Simulation summary

| crystal | symmetry | functional | computed band gap [eV] |
|---|---|---|---|
| ordered ZrSnS3.5Se0.5 | P3m1 | vdW-DF3-opt2 | 0.7 |
| Ti4CrMoNi2 | P4/mmm | HSE06 | 0.0 |